Simulation summary

PET-OMat-S (machine-learned potential) gives HfNiCuIn (F-43m, No. 216) (under biaxial strain of -2% in the (001) plane) an energy difference ΔE with respect to the unstrained lattice of 5.183 meV per atom and a ⟨σ_∥⟩ (tension positive) of -2.607 GPa.

SCAN predicts that zinc-blende ZnSe (F-43m) (+0.5% uniaxial strain along [110]) has an energy difference ΔE with respect to the unstrained lattice of 0.036 meV per atom and a uniaxial tensile stress (negative in compression) of 0.404 GPa.